Computed values

ωB97M-V//r2SCAN+rVV10 predicts that the reaction O-H* + MoO2Cl2 → O-MoO2Cl* + HCl at a full inhibitor layer of butanoic acid (bound by nPrCOOH + OH* → C4H7O2* + H2O; 3.4 per nm²) on amorphous SiO$_{2}$ surface with an OH density of 4.1 nm⁻² (1.45 nm² cell) (remark: not checked against measurements; one patch of a glass that a learned potential made; the separated products may be too high; the slab has a lower form) has a reaction energy (from the separated reactants to the separated products) of 0.55 eV.
r2SCAN predicts that an O atom (bonded to 1 In, 1 Ga and 1 Zn at 1.82 to 2.11 Å) in InGaZnO$_{4}$ quenched into the amorphous state at 270 K ps⁻¹ (defect-free, quenched sample 7) (remark: such values missed their lab check; a learned potential made the glass) has a quadrupole coupling C_Q of ¹⁷O of 3.94 MHz and a field-gradient asymmetry η of 0.46.